Computed values

| Crystal | System | Method | Remark | net Ir loading per cycle at T = 300 °C [atoms/nm²] | net Ir loading per cycle at T = 400 °C [atoms/nm²] |
|---|---|---|---|---|---|
| thermal ALD of Ir on Ir(111) from Ir(hfac)(CO)2, then H2O2 | doses: 10 Pa for 2 s then 100 Pa for 10 s, with 5 s purges, hfac: hexafluoroacetylacetonate | a mean-field microkinetic model on r2SCAN+rVV10//rev-vdW-DF2 (worse than guessing on published processes) | this model missed its lab check; the model has no sink for the precursor's carbon, so any that stays limits growth; self-limited growth | 2.3 | 2.4 |